Li2LaBiS4 in C2/m by PBE0@PBE => calculated energy gap 3.28 eV
hexagonal thorium ruthenium silicide (ThRu₃Si₂) in No. 191 by PBEsol => density of states within about 0.2 eV of the Fermi energy 0.640 states/eV per atom, G_VRH 96.12 GPa, Hill Young's modulus EH 250.4 GPa, elastic stiffness c11 337.6 GPa, elastic stiffness c12 106.5 GPa, elastic stiffness c13 177.9 GPa
MgGeTe3 in Pm, -1.2% biaxial strain in the (001) plane by rev-vdW-DF2 => strain energy Es 1.481 meV per atom, average in-plane stress (tensile positive) -0.666 GPa
cubic V₆Ru₁₆AsP₆ in No. 225 by PBE => volume per atom 13.6 Å³/atom
cubic manganese nickel silver germanide (MnNiAgGe) in No. 216 by PET-OMat-S (machine-learned potential) => elastic stiffness c11 96.67 GPa, elastic stiffness c12 112.5 GPa, elastic stiffness c44 23.93 GPa
tetragonal ordered Mg₀.₂₅Zn₀.₇₅O in No. 121 by PBE (remark: doubtful: it includes the strain energy of another functional's geometry) => formation energy per atom -1.71 eV atom⁻¹
AuScZn2 in Fm-3m by r2SCAN (remark: doubtful: it includes the strain energy of another functional's geometry) => formation energy per atom -0.48 eV atom⁻¹
B2 IrAl, 2.5 GPa by PET-OMAD-S (machine-learned potential) => volume per atom 13.2 Å³/atom